Calculated properties

rock-salt MgO, Li_Mg-Li_Mg pair, charge-state-specific ground-state geometry | DD-r2SCAN (remark: not checked against measurements) | transition level above valence band (0/-1): 1.67 eV | pressure coefficient of the transition level's height above the valence band (0/-1): -3 meV/GPa | pressure coefficient of the transition level's depth below the conduction band (0/-1): 68 meV/GPa
wurtzite AlN, V_N-Y_Al pair, charge +2, spin 1/2, about Cs symmetry, nucleus: Al with 4 N at 1.86 to 1.91 Å, 2.92 Å from the atom with the most spin, mean of 2 alike | r2SCAN on HSE06 geometries (remark: the isotropic part lacks core polarization) | isotropic ²⁷Al hyperfine coupling a: 9.48 MHz | axial ²⁷Al hyperfine coupling b (A∥ = a + 2b): 0.76 MHz
polar orthorhombic HfO2 (space group 29) with cation-site Y at 12.5% and compensating O vacancies on 3.12% of the O sublattice, lattice-matched to the polar phase's (001) plane under 0% biaxial strain, own minimum-energy orientation, cation disorder from a single Hf28Y4O62 SQS | DFT (PBEsol) (remark: not checked against measurements) | calculated band gap (counting any defect levels): 3.84 eV
AlGaSSe2 monolayer (α-In2Se3 type, Se-Al-S-Ga-Se bottom to top), relative to the polar form with its fourfold metal at the bottom, polarity-reversed form, own relaxed lattice | r2SCAN+rVV10 (remark: not checked against measurements; the polar form has no barrier to reversal) | energy relative to the polar form: -309.14 meV per 5-atom cell
O atom in an interstitial position near the boundary between orthorhombic Hf0.5Zr0.5O2(100) and amorphous SiO2, in a-SiO2, 1.2 Å from interface 1, nearest neighbours 1 O + 1 Si (q = +2) and 1 Hf + 1 Si (q = -2) | hybrid DFT (HSE06) (remark: one site in one model; a metastable level; this method missed its lab check) | transition level above valence band of orthorhombic Hf0.5Zr0.5O2 (0/-1): 2.74 eV | transition level below conduction band of orthorhombic Hf0.5Zr0.5O2 (0/-1): 2.82 eV | transition level above valence band of amorphous SiO2 (0/-1): 3.28 eV | transition level below conduction band of amorphous SiO2 (0/-1): 4.19 eV
adsorbed CH3O on Hf/N-terminated HfN(100) | r2SCAN+rVV10//rev-vdW-DF2 (remark: the same calculation in rev-vdW-DF2 missed its lab check) | formation energy (against CH4(g), H2O(g) and H2(g)): -0.89 eV
MoN [Pnma], vacancy-mediated Mg diffusion, Mo-site substitution plus Mo vacancy, b < c < a cell convention | DFT (r2SCAN) (remark: this method missed its lab check; the perfect host can distort, which makes this less sure; a structure wasn't relaxed in its final electronic state) | activation energy of diffusion at a fixed vacancy concentration: 2.53 eV
precursor complex in the gas-phase ligand metathesis of WHCl4 with AlH3 giving WH2Cl3 and AlH2Cl, doublet state | r2SCAN-D4//ωB97X-D3(BJ) (remark: not checked against measurements; strong spin-orbit coupling is left out) | enthalpy at 298 K relative to the separated reactants: -124.3 kJ/mol